DFT results

With PBEsol, we obtain for AlAs3GaIn (space group Imm2) (remark: doubtful: it includes the strain energy of another functional's geometry) a formation energy of -0.29 eV/atom.
Calculations on hexagonal CdTe with PBE yield a formation energy of -0.46 eV/atom. As measured, CdTe (F-43m) has a formation enthalpy of -24.3 kcal/mol (298 K).
Calculations on tetragonal O4TiZn2 with PBEsol yield a formation energy of -2.19 eV/atom. Experimentally, it has a formation enthalpy of -1649.8 kJ/mol (tetragonal, 298 K).
Calculations on Bi8KRb3 (space group P-4m2) with PBEsol yield a formation energy of -0.32 eV/atom.
Calculations on GeO6Si2 (space group C222) with revPBE (remark: doubtful: it includes the strain energy of another functional's geometry) yield a formation energy of -2.23 eV/atom.
Calculations on LiNaNb2O6 (space group R3) with LDA (remark: doubtful: it includes the strain energy of another functional's geometry) yield a formation energy of -2.83 eV/atom.
With WC, we obtain for WNb (space group Cmmm) (remark: doubtful: it includes the strain energy of another functional's geometry) a formation energy of -0.05 eV/atom.
With MACE-MPA-0 (machine-learned potential), we obtain for Ba2O6RuZr (space group C2/m) a formation energy of -2.47 eV/atom.
Calculations on rutile MgF2 (space group P42/mnm) with r2SCAN+D3(BJ) (remark: doubtful: it includes the strain energy of another functional's geometry) yield a formation energy of -3.90 eV/atom. In experiments on it, the formation enthalpy is -1124.2 kJ/mol, or -3.8839 eV/atom (298 K).
With PBEsol, we obtain for In2AlP3 (space group Imm2) a formation energy of -0.34 eV/atom.
With PET-MAD-S 1.6 (machine-learned potential), we obtain for AsHgK2 (space group P6_3/mmc) a formation energy of -0.37 eV/atom.
With PBEsol, we obtain for Cu3AlIn2O6 (space group C2/m) a formation energy of -1.45 eV/atom.